Calculated properties

Calculations on Ag1 C2 O2 (No. 14) with r2SCAN yield an electronic permittivity by r2SCAN of 4.25.
Calculations on the calcium indium phosphide CaIn₂P₂ (No. 194) with r2SCAN yield an electronic permittivity by r2SCAN of 10.11.
Calculations on the magnesium niobium oxide Mg₄Nb₂O₉ (No. 165) with r2SCAN yield an electronic permittivity by r2SCAN of 3.77.
Calculations on beta-NaAlO₂ with r2SCAN yield an electronic permittivity by r2SCAN of 2.50.
Calculations on the rubidium mercury sulfide Rb₆HgS₄ (No. 186) with r2SCAN yield an electronic permittivity by r2SCAN of 3.63.
Calculations on Cu2 S1 Si1 Te3 Zn1 (No. 8) with r2SCAN yield an electronic permittivity by r2SCAN of 9.67.
With r2SCAN, we obtain for Ag1 As1 In2 Te2 (No. 119) an electronic permittivity by r2SCAN of 12.26.
Calculations on perovskite SrBiO₃ with r2SCAN yield an electronic permittivity by r2SCAN of 6.99.
Calculations on the rubidium copper vanadium sulfide RbCu₂VS₄ (No. 40) with r2SCAN yield an electronic permittivity by r2SCAN of 5.40.
With r2SCAN, we obtain for the cadmium zinc selenide Cd₂ZnSe₃ (No. 9) an electronic permittivity by r2SCAN of 6.55.
Calculations on olivine-type CaYGaO4 (Pnma) with r2SCAN yield an electronic permittivity by r2SCAN of 3.42.
Calculations on B1 H1 O9 P2 Rb1 Sc1 (No. 2) with r2SCAN yield an electronic permittivity by r2SCAN of 2.66.
Calculations on Ag3InF6 (P21/c) with r2SCAN yield an electronic permittivity by r2SCAN of 2.96.
With r2SCAN, we obtain for the Ba-Sc-Bi compound Ba₃ScBi₃ (No. 64) an electronic permittivity by r2SCAN of 9.19.
With r2SCAN, we obtain for m-Li₂ZrO₃ an electronic permittivity by r2SCAN of 3.87.
Calculations on the magnesium cadmium tin phosphide MgCdSn₂P₄ (No. 82) with r2SCAN yield an electronic permittivity by r2SCAN of 9.16.
Calculations on YGaN2 (Pna21) with r2SCAN yield an electronic permittivity by r2SCAN of 5.91.
Calculations on Sr6YAl(BO3)6 (R-3) with r2SCAN yield an electronic permittivity by r2SCAN of 3.01.
With r2SCAN, we obtain for chalcopyrite ZnSnAs2 (I-42d) an electronic permittivity by r2SCAN of 13.66. Experiment gives ZnSnAs2 (I-42d) an electronic permittivity of 13 (in the basal plane).
Calculations on Br1 Mo1 S1 (No. 216) with r2SCAN yield an electronic permittivity by r2SCAN of 7.72.
Calculations on RhAsTe (P213) with r2SCAN yield an electronic permittivity by r2SCAN of 21.64.
Calculations on K1 Na1 O7 S2 (No. 2) with r2SCAN yield an electronic permittivity by r2SCAN of 2.25.
Calculations on B1 O4 Ta1 (No. 141) with r2SCAN yield an electronic permittivity by r2SCAN of 4.78.
Calculations on the cadmium beryllium telluride CdBe₄Te₅ (No. 119) with r2SCAN yield an electronic permittivity by r2SCAN of 7.09.